Simulation summary

clean (0001) surface of ruthenium, reaction MoCl5 → MoCl5* (between the inhibitors) at a full inhibitor layer of butanal (bound by butanal → C4H7O* + ½ H2; 3.8 per nm²), 1.57 nm² surface unit cell; rev-vdW-DF2//r2SCAN+rVV10 (remark: not checked against measurements); ΔE_rxn (separated reactants → adsorbed products): -1.60 eV
the reaction Hacac* → acac* + H* on Rh(111), Hacac: acetylacetone (enol), acac: acetylacetonate; RPBE//rev-vdW-DF2 (remark: not checked against measurements); energy change of the surface reaction, each species adsorbed on its own: -0.06 eV
amorphous SiO2 with 4.1 OH per nm², reaction OH* + AcOH → OAc* + H2O (AcOH = acetic acid), 1.45 nm² cell; r2SCAN+rVV10 (remark: not checked against measurements; one patch of a glass that a learned potential made; the slab has a lower form); ΔE_rxn (separated reactants → adsorbed products): -0.53 eV; E(separated products) − E(separated reactants): 0.02 eV; ΔE, separated reactants → separated products, annealed surface: -0.14 eV; desorption energy of the gaseous by-product: 0.55 eV
dissociation of adsorbed CH3Br into adsorbed CH3 and an adsorbed Br atom on Al-terminated γ-TiAl(110); r2SCAN+rVV10//rev-vdW-DF2 (remark: not checked against measurements; the slab's lower magnetic state isn't used); energy change of the surface reaction, each species adsorbed on its own: -1.26 eV
reaction Pt(MeCp)(CH3)3* + H* → Pt(MeCp)(CH3)2* + CH4* on Si-terminated PtSi(011) (axes b < a < c); rev-vdW-DF2 (remark: this method puts whole depositions too far uphill); energy change of the surface reaction, each species adsorbed on its own: -1.80 eV
H2O* + I* → HI* + OH* on the Si-terminated IrSi(011) surface (b < a < c); RPBE//rev-vdW-DF2 (remark: not checked against measurements); energy change of the surface reaction, each species adsorbed on its own: 0.58 eV
a-Al2O3 with a surface OH coverage of 7.2 per nm², reaction OH* + OctPO3H2 → C8H18O3P* + H2O (OctPO3H2 = octylphosphonic acid), 2.22 nm² surface unit cell; optB88-vdW//r2SCAN+rVV10 (remark: not checked against measurements; one patch of a glass that a learned potential made; other bonds change too; the path is probably at a poor site; the slab has a lower form); ΔE_rxn (separated reactants → adsorbed products): -1.73 eV; E(separated products) − E(separated reactants): -1.18 eV; desorption energy of the gaseous by-product: 0.55 eV
reaction MoO2(acac)* → MoO(acac)* + O* on Mo(111), acac: acetylacetonate; RPBE//rev-vdW-DF2 (remark: this method puts whole depositions too far uphill); energy change of the surface reaction, each species adsorbed on its own: -0.04 eV
surface reaction AlHBr_ads → AlBr_ads + H_ads on single-crystal W(110); optB88-vdW//rev-vdW-DF2 (remark: this method puts whole depositions too far uphill); energy change of the surface reaction, each species adsorbed on its own: -0.14 eV
surface reaction CH2CCH2_ads → CH2CCH_ads + H_ads on single-crystal Ir(111); rev-vdW-DF2 (remark: not checked against measurements); energy change of the surface reaction, each species adsorbed on its own: -0.16 eV
glassy Ta2O5, reaction Ta-O + H2 → Ta-H + H-O of one molecule with one Ta-O bond, attack on the Ta of one TaO5 unit, at a 1.98 Å bond selected for a low-lying TS and product, leaving O shared by 2 Ta at an angle of 105°; PBE0-D3(BJ) on r2SCAN+rVV10 geometries (remark: the same calculation in r2SCAN+rVV10 missed its lab check on reaction energies; a learned potential made the glass; other bonds change too; the search is unsure in glasses with a metal; reducing the cations instead may be far more favourable; the attacked bond doesn't fully break); ΔrE relative to the infinitely separated molecule and glass, negative if exoergic: 0.10 eV
dissociation of surface-bound cyclo[C(CH2CH3)(SiI2)CHCHCHCH] into cyclo[C(CH2CH3)(SiI)CHCHCHCH]* and I* on NiSi2(111) terminated by Si; r2SCAN+rVV10//rev-vdW-DF2 (remark: not checked against measurements); energy change of the surface reaction, each species adsorbed on its own: -0.57 eV
SiBrI2(ads) → SiI2(ads) + Br(ads) on Si-terminated Mo3Si(110); rev-vdW-DF2 (remark: not checked against measurements); energy change of the surface reaction, each species adsorbed on its own: 0.05 eV
reaction Mo((CH3)3CN)2(N(CH3)2)2(NH2)* → Mo((CH3)3CN)2(N(CH3)2)2(NH)* + H* on Mo/N-terminated β-Mo2N(001); optB88-vdW//rev-vdW-DF2 (remark: this method puts whole depositions too far uphill); energy change of the surface reaction, each species adsorbed on its own: -0.05 eV
otherwise H-covered Si(001)-2×1 with unrebonded SB steps, reaction PH2* + H* → PH* + H2(g) (elimination from an adsorbed fragment; the group's H leaves with the other site's H, and its P atom bonds to that site) at two neighbouring atoms of a step's edge (Si-PH2 and Si-H), 4.73 nm² cell; rev-vdW-DF2//r2SCAN+rVV10 (remark: not checked against measurements); reaction energy ΔEr to the isolated products: 1.04 eV; reaction energy ΔE before by-product desorption, products adsorbed: 0.97 eV; desorption energy of the gaseous product: 0.07 eV
decomposition of adsorbed Al(CH3CH(CH2)CH3)F to surface-bound Al(CH3CH(CH2)CH3) and an adsorbed fluorine atom on the Al/Ni-terminated (110) surface of NiAl; RPBE//rev-vdW-DF2 (remark: this method puts whole depositions too far uphill); energy change of the surface reaction, each species adsorbed on its own: 0.64 eV
clean (100) surface of copper, reaction SiMe3(NMe2) → SiMe3* + NMe2* (SiMe3(NMe2) = (dimethylamino)trimethylsilane), 1.01 nm² surface unit cell; optB88-vdW//r2SCAN+rVV10 (remark: not checked against measurements); ΔE_rxn (separated reactants → adsorbed products): -0.41 eV
reaction Al(Me-amd)Cl* → AlCl* + Me-amd* on Al-terminated θ-CuAl2(001), Me-amd: N,N'-dimethylacetamidinate; RPBE//rev-vdW-DF2 (remark: this method puts whole depositions too far uphill); energy change of the surface reaction, each species adsorbed on its own: 0.06 eV
InN(0001) 2×2 (N adatoms, H-covered), reaction H* + H* → H2(g) (recombinative desorption) at an adatom and the nearest rest atom (N-H and In-H), surface cell area 1.30 nm²; RPBE//r2SCAN+rVV10 (remark: not checked against measurements; a structure isn't fully relaxed); reaction energy ΔEr to the isolated products: 2.15 eV; desorption energy of the gaseous product: -0.01 eV
the reaction SiBr2I2* → SiBr2I* + I* on Si-terminated hexagonal MoSi2(10-11); r2SCAN+rVV10//rev-vdW-DF2 (remark: not checked against measurements; the surface itself rearranges); energy change of the surface reaction, each species adsorbed on its own: -1.63 eV
glassy HfO2, reaction Hf-O + HBr → Hf-Br + H-O of one molecule with one Hf-O bond, lowest of all such bonds tested; rev-vdW-DF2 on r2SCAN+rVV10 geometries (remark: the same calculation in r2SCAN+rVV10 missed its lab check on reaction energies; a learned potential made the glass; the search is unsure in glasses with a metal); ΔrE relative to the infinitely separated molecule and glass, negative if exoergic: 0.10 eV
reaction CH* → C* + H* on Si-terminated HfSi(210) (axes b < c < a); r2SCAN+rVV10//rev-vdW-DF2 (remark: not checked against measurements; the surface itself rearranges); energy change of the surface reaction, each species adsorbed on its own: 1.17 eV
dimerized (100) face of Si0.5Ge0.5 (2×1 reconstruction, every dimer atom singly Cl-terminated), reaction B2H6 → B2H5* + H*, 1.22 nm² surface unit cell; HSE06-D3(BJ)//r2SCAN+rVV10 (remark: not checked against measurements; one random arrangement of the alloy); ΔE_rxn (separated reactants → adsorbed products): 0.55 eV
wurtzite CoO(0001) with 5.7 bridging OH per nm² (a model of native cobalt oxide), reaction O-H* + RuCp2 → O-Ru(C5H5)* + CpH (RuCp2 = bis(cyclopentadienyl)ruthenium), 1.40 nm² surface unit cell; optB88-vdW//r2SCAN+rVV10 (remark: not checked against measurements; this method nearly closes the oxide's gap); ΔE_rxn (separated reactants → adsorbed products): 0.06 eV; E(separated products) − E(separated reactants): 1.05 eV; ΔE, separated reactants → separated products, annealed surface: 0.92 eV; desorption energy of the gaseous by-product: 0.99 eV
pristine C54-TiSi2(001), reaction [C6H6N]* + HfCl4 → Cl* + [C6H6N]HfCl3 at a full inhibitor layer of aniline (bound by aniline → C6H6N* + H*; 4.5 per nm²), 1.57 nm² surface unit cell; r2SCAN+rVV10 (remark: not checked against measurements; the slab has a lower form); E(separated products) − E(separated reactants): 0.93 eV
*RuCl4 + *AlH2 → *AlH2Cl + *RuCl3 on Al-terminated RuAl(100); optB88-vdW//rev-vdW-DF2 (remark: this method puts whole depositions too far uphill; a bond is so stretched that an adsorbate may be little more than its pieces); energy change of the surface reaction, each species adsorbed on its own: -0.46 eV
loss of chlorine to the surface, cyclo[C(CH2CH3)(SiCl)CHCHCHCH]* → cyclo[C(CH2CH3)(Si)CHCHCHCH]* + Cl*, on Ni-terminated δ-Ni2Si(100) (axes b < a < c); RPBE//rev-vdW-DF2 (remark: not checked against measurements); energy change of the surface reaction, each species adsorbed on its own: -0.46 eV
amorphous SiCN:H dielectric whose H atomic fraction is 39% (represented by Si36N22C28H54), reaction Si-H + HBr → Si-Br + H2 of one molecule with one Si-H bond, one representative 1.47 Å bond, attacked Si coordinated by 1 H and 3 N, leaving H by 1 Si; rev-vdW-DF2 on r2SCAN+rVV10 geometries (remark: the same calculation in r2SCAN+rVV10 missed its lab check on reaction energies; the glass is a bond-switching model); reaction energy ΔE (from the isolated molecule and bare glass, byproduct released as gas, negative if favorable): -0.50 eV
hydroxylated monoclinic ZrO2(-111), with 4.5 bridging OH per nm², reaction MoCl5 → MoCl4* + Cl* at a full inhibitor layer of bis(dimethylamino)dimethylsilane (bound by SiMe2(NMe2)2 + H* → SiC4H12N* + C2H7N; 2.3 per nm²), less one molecule per cell,, 1.33 nm² cell; r2SCAN+rVV10 (remark: not checked against measurements; in the adsorbed product the ligand only bridges to the surface; other bonds change too); ΔE_rxn (separated reactants → adsorbed products): -3.43 eV
NH2/NH-terminated amorphous Si3N4 (4.3 NH2/nm², 4.3 NH/nm²), reaction N-H* + RuCpEt(CO)2 → N-RuEt(CO)2* + CpH (RuCpEt(CO)2 = dicarbonyl(cyclopentadienyl)(ethyl)ruthenium), 1.16 nm² surface unit cell; optB88-vdW//r2SCAN+rVV10 (remark: not checked against measurements; its edge-sharing tetrahedra may be unusually reactive; one patch of a glass that a learned potential made; the slab has a lower form); ΔE_rxn (separated reactants → adsorbed products): 0.15 eV; E(separated products) − E(separated reactants): 0.88 eV; desorption energy of the gaseous by-product: 0.73 eV
elementary step CNH2* → CNH* + H* on the Si-terminated (210) surface of TiSi (cell with b < c < a); RPBE//rev-vdW-DF2 (remark: not checked against measurements); energy change of the surface reaction, each species adsorbed on its own: 0.45 eV
GaAs (110) surface, otherwise clean, reaction CH3* + H* → CH4(g) (recombinative desorption) at two bonded surface atoms (Ga-CH3 and As-H), surface cell area 1.35 nm²; r2SCAN+rVV10 (remark: not checked against measurements); reaction energy ΔEr to the isolated products: -0.15 eV; reaction energy ΔE before by-product desorption, products adsorbed: -0.33 eV; desorption energy of the gaseous product: 0.18 eV